DFT results

MACE-MPA-0+D3(BJ) (machine-learned potential) predicts that ZrNBr in Pmmn (+0.8% biaxial strain in the (001) plane) has an energy relative to the unstrained cell of 1.396 meV/atom and a mean in-plane stress, positive in tension of 1.313 GPa.